Calculated properties

Crystal & Space group & Case & Theory & Result \\
\hline
Co$_2$Pt$_2$Cu(010) slab & Imm2, #44 & film thickness 5.4 Å & r²SCAN & mean density of states in a window of roughly ±0.2 eV centred on E$_F$ 0.743 states/eV per atom; spin polarization near the Fermi level -44.89 %; max. atomic spin moment m$_s$ 2.213 μ_B \\
Sc$_4$GeN$_3$ & P6$_3$/mmc, #194 & - & GAM & mean density of states in a window of roughly ±0.4 eV centred on E$_F$ 0.192 states/eV per atom \\